Computed values

formula; method; remark; result
rhombohedral TlBiS2(0001) covered by fcc Pt(111); r²SCAN+rVV10 with HSE06 band edges; this method failed a lab check: a barrier's change between two metals on one substrate; Schottky barrier Φ_p 0.410 eV
Bi2Te3 monolayer supported on Ti(10-10); r²SCAN+rVV10 with HSE06 band edges; "the sheet didn't stay whole; this method failed a lab check: a barrier's change between two contacts, against spectra"; Schottky barrier Φ_p 1.22 eV
amorphous Ga2Ge2O7 on GaN; r²SCAN with hybrid band edges; a learned potential made the glass; valence-edge offset (hole barrier) 1.49 eV
a-Al2O3/Pt3Mo interface; r²SCAN with HSE06 band edges; "a learned potential made the glass; doubtful"; Schottky barrier Φ_p 3.40 eV
a-HfO2/CoZr interface; r²SCAN with HSE06 band edges; "a learned potential made the glass; doubtful"; Schottky barrier Φ_p 4.42 eV
IrTi on amorphous HfO2; r²SCAN with HSE06 band edges; "a learned potential made the glass; doubtful"; Schottky barrier Φ_p 3.99 eV
amorphous B0.7Si0.3O1.65 on 4H-SiC; r²SCAN with hybrid band edges; a learned potential made the glass; valence-edge offset (hole barrier) 3.43 eV
cubic PbSe(110) covered by tetragonal Zr2Ni(101); r²SCAN+rVV10 with HSE06 band edges; this method failed a lab check: a barrier's change between two metals on one substrate; Schottky barrier Φ_p 0.558 eV
PbI2 monolayer supported on PdTe2; r²SCAN+rVV10 with HSE06 band edges; this method failed a lab check: a barrier's change between two contacts, against spectra; Schottky barrier Φ_p 2.08 eV
a-HfO2/AuSr interface; r²SCAN with HSE06 band edges; "a learned potential made the glass; doubtful"; Schottky barrier Φ_p 4.52 eV
a-HfO2/MoRe interface; r²SCAN with HSE06 band edges; "a learned potential made the glass; doubtful"; Schottky barrier Φ_p 3.97 eV
a-La0.6Ca0.4O1.3/4H-SiC heterojunction; r²SCAN with hybrid band edges; a learned potential made the glass; valence-edge offset (hole barrier) 2.28 eV